aqueous cleavage of the Si-O bond of Si(OH)3-OH by acetic acid, 3 further explicit waters, etchant at 1 mol/L, associative path by ωB97M-V/SMD//B3LYP-D4 (remark: this method missed its lab check) → electronic energy of the intermediate adduct with respect to the isolated reactants -13.2 kJ mol⁻¹